CaO in #225, in shear on (001) along [110], other stresses relaxed | r2SCAN | d_min(Ca–O) at peak stress (neighbor pairs of the unstrained lattice) 2.36 Å | longest Ca-O distance at maximum stress among pairs that are neighbours in the undeformed lattice 2.54 Å